DFT-HSE06 run on NaFrBr2 (#129) finished: computed least direct gap = 5.15 eV, computed band gap with spin-orbit coupling = 4.94 eV, computed least direct gap with spin-orbit coupling = 4.94 eV
DFT-HSE06 run on Li3LaNp2S6 (C2/m) finished: computed band gap = 1.70 eV